Computed values

At the r2SCAN level, PrZrN2 (R-3m) shows a shear modulus μ of 129 GPa and a Young's modulus of 318 GPa. According to r2SCAN, In3Cd2Ac3 (Cmcm, #63) has a density ρ of 8.24 g/cm^3, a signed distance to the hull of all other phases (positive above) of 9 meV atom⁻¹, a cohesion energy of 3.05 eV per atom and an electronic density of states at the Fermi level N(EF) of 0.41 per eV per atom. At the r2SCAN+rVV10 level, pavonite (Bi3AgS5) shows a magnetic moment per atom of 0.00 μ_B/atom. According to an optimally tuned hybrid (PBE-based), AlInNa2Te4 (I-4, #82) has a tuned short-range exact-exchange admixture of 37.7 % and a Wannier function spread (tuning orbital) of 3.11 Å².